Simulation summary

[AM05] Ba2HgSn (P4/mmm): DOS within ~0.4 eV of EF = 0.666 states/eV per atom